Simulation summary

RPBE-D3(0) on r²SCAN+rVV10 geometries gives single N2 on free-standing 1L h-BN (one molecule) with a 13-atom vacancy of the three hexagons about one B, each of the 9 rim atoms bonded to one H (remark: r2SCAN+rVV10 missed its lab check on the few such cases measured) a ΔE_ads in the physisorption well (negative when bound) of -0.162 eV.